Simulation summary

Ga₄TeSe₂S (#156), ε_biax = -4.5% in the (0001) plane by LDA -> total energy per atom referenced to zero strain 38.60 meV per atom, mean in-plane stress (negative in compression) -6.047 GPa
α-silver orthovanadate, ε_biax = +3% in the (001) plane by PBE0 -> computed minimum direct band gap 3.242 eV